First-principles data

Q: What does r2SCAN with HSE06 band edges give for fluorine incorporated on the sulfur sublattice (F_S) in Ga4CdP4S (space group R3m) (in the growth that favours it most) (remark: further charges may be stable)?
A: The defect formation energy at the valence band maximum (q = +1) is -0.34 eV, the defect formation energy at the valence band maximum (q = 0) is 0.90 eV and the defect formation energy at the valence band maximum (q = -1) is 2.06 eV.

Q: What does r2SCAN with HSE06 band edges give for the indium vacancy (V_In) in GaIn3P4 (space group P-43m) (in the growth that favours it most) (remark: further charges may be stable)?
A: The defect formation energy at the valence band maximum (q = -3) is 6.25 eV.

Task: estimate the r2SCAN with HSE06 band edges result for fluorine incorporated on the sulfur sublattice (F_S) in kesterite ZnAg2GeS4 (space group I-4) (in the growth that favours it most).
Answer: defect formation energy at the valence band maximum (q = +1) -0.03 eV, defect formation energy at the valence band maximum (q = 0) 1.63 eV and defect formation energy at the valence band maximum (q = -1) 2.75 eV

Task: estimate the r2SCAN with HSE06 band edges result for N vacancy in Ga27As26N (space group P1) (in the growth that favours it most).
Answer: defect formation energy at the valence band maximum (q = +1) 0.72 eV, defect formation energy at the valence band maximum (q = 0) 1.57 eV, defect formation energy at the valence band maximum (q = -1) 1.98 eV, defect formation energy at the valence band maximum (q = -2) 3.40 eV and defect formation energy at the valence band maximum (q = -3) 4.79 eV

Task: estimate the r2SCAN with HSE06 band edges result for a hydrogen interstitial defect (H_i) in Ba2Ge (space group Pnma) (in the growth that favours it most) (remark: further charges may be stable).
Answer: defect formation energy at the valence band maximum (q = +1) 0.37 eV and defect formation energy at the valence band maximum (q = -1) 0.77 eV

Task: estimate the r2SCAN with HSE06 band edges result for interstitial Ga in Sc3Ga5O12 (space group Ia-3d) (in the growth that favours it most) (remark: further charges may be stable).
Answer: defect formation energy at the valence band maximum (q = +3) -5.51 eV and defect formation energy at the valence band maximum (q = +1) 2.26 eV

Task: estimate the r2SCAN+rVV10 with HSE06 band edges result for nitrogen incorporated on the tellurium sublattice (N_Te) in Bi2TeS2 (space group R3m) (in the growth that favours it most) (remark: further charges may be stable).
Answer: defect formation energy at the valence band maximum (q = +2) 3.46 eV, defect formation energy at the valence band maximum (q = +1) 3.39 eV and defect formation energy at the valence band maximum (q = -1) 3.50 eV

Q: What does r2SCAN+rVV10 with HSE06 band edges give for a hydrogen interstitial defect (H_i) in SnAg2Te2Se (space group Cmc2_1) (in the growth that favours it most) (remark: further charges may be stable)?
A: The defect formation energy at the valence band maximum (q = +1) is 1.05 eV, the defect formation energy at the valence band maximum (q = 0) is 1.58 eV and the defect formation energy at the valence band maximum (q = -1) is 2.10 eV.